A Zn atom (bonded to 4 O; 2.37 Å from the defect) at interstitial H (charge -1; as a hydroxyl; nearest metals Zn at 2.4 Å, Zn at 2.6 Å, Ga at 2.7 Å, In at 2.8 Å and In at 2.8 Å) in a-In–Ga–Zn–O with cation ratio In:Ga:Zn = 4:2:3 was studied in DFT (r2SCAN) (remark: such values missed their lab check; a learned potential made the glass; metals trap two of the electrons, and in HSE06 such forms are almost never as stable as charge +1), where its quadrupole coupling C_Q of ⁶⁷Zn equals 25.8 MHz and its field-gradient asymmetry η equals 0.65.

polar orthorhombic (Pca21) HfO2 with Ca on 3.12% of the cation sites and compensating vacancies on 1.56% of the O sites (stress-free, one quasi-random Hf31CaO63 cell) was studied in DFT (LDA) (remark: not checked against measurements), where its lattice constant a equals 5.185 Å, its lattice constant b equals 4.981 Å and its lattice constant c equals 5.017 Å.

Within DFT (r2SCAN), Mo_i in monoclinic hafnia in P21/c, No. 14 (net spin 2 μB at charge +4 and 1 μB at charge +3) (remark: the spin is unsure; an unsure charge correction; this method missed its lab check) is found to have a transition level above valence band (+4/+3) of 1.29 eV and a transition level below conduction band (+4/+3) of 3.29 eV.

Within HSE06-D3(BJ)//r²SCAN+rVV10, the reaction Al* + 3 F* + H2(g) → Al vacancy + AlHF2(g) + HF(g) at a top Al atom (originally bonded to 3 F and 3 O) on fluorinated α-Al2O3(0001) with 10.2 F/nm² (in a rebuilt form of the surface, 1.37 nm² cell) (remark: r2SCAN+rVV10 missed its lab check on which materials etch; the starting site has a lower form; the surface has many rebuilt forms, and lower ones may exist) is found to have an overall reaction energy per atom removed of 5.98 eV.